{"formula": "iridium(IV) oxide", "sg": "P42/mnm", "case": "Re diffusion via vacancies, replacing iridium, with an iridium-site vacancy as its partner", "xc": "optB86b-vdW on r2SCAN geometries", "remark": "not checked against measurements", "solute–vacancy binding energy (positive = attractive) [eV]": 1.56}
{"formula": "columbium carbide", "sg": "Fm-3m", "case": "Zr diffusion via vacancies, replacing niobium, with a niobium-site vacancy as its partner", "xc": "PBEsol on r2SCAN geometries", "remark": "not checked against measurements; the ideal crystal is unstable in this method", "solute–vacancy binding energy (positive = attractive) [eV]": -0.05}
{"formula": "Al3Ni2", "sg": "P-3m1", "case": "vanadium diffusion via vacancies, replacing nickel, with a nickel-site vacancy as its partner", "xc": "optB86b-vdW on r2SCAN geometries", "remark": "not checked against measurements", "solute–vacancy binding energy (positive = attractive) [eV]": 0.76}
{"formula": "AlIr", "sg": "Pm-3m", "case": "Rh diffusion via vacancies, replacing aluminum, with an aluminum-site vacancy as its partner", "xc": "optB86b-vdW on r2SCAN geometries", "remark": "not checked against measurements; may not be converged with the cell's size", "solute–vacancy binding energy (positive = attractive) [eV]": -0.20}